compound & system & functional & remark & result \\
\hline
copper (Cu) & Cu-vacancy-assisted migration of Cu-site Al, path: the lowest for long-range travel & r2SCAN meta-GGA & a rival form or path lies close; the same calculation in PBEsol missed its lab check & migration volume (positive if pressure raises the barrier) 1.7 Å^3; dE_m/dε for in-plane biaxial strain, (111) plane (ε > 0 in tension, min. over orientations) -24 meV/%; strain derivative of the migration barrier for biaxial strain in the (111) plane (tensile positive), maximum over orientations -20 meV/%; lower limit over orientations of the slope of hopping barrier versus tensile strain, uniaxial loading along [100] -60 meV/%; maximum strain derivative of the migration barrier over orientations, uniaxial stress along [100] (tensile strain positive) 27 meV/% \\
elemental silicon (Si) & La hopping between interstitial positions, path: the lowest for long-range travel, charge +3 & HSE06 hybrid DFT & a change of spin could lower the barrier; the same calculation in r2SCAN missed its lab check & migration volume (positive if pressure raises the barrier) 0.0 Å^3; dE_m/dε for in-plane biaxial strain, (001) plane (ε > 0 in tension, min. over orientations) -48 meV/%; strain derivative of the migration barrier for biaxial strain in the (001) plane (tensile positive), maximum over orientations 24 meV/%; lower limit over orientations of the slope of hopping barrier versus tensile strain, uniaxial loading along [110] -93 meV/%; maximum strain derivative of the migration barrier over orientations, uniaxial stress along [110] (tensile strain positive) 53 meV/% \\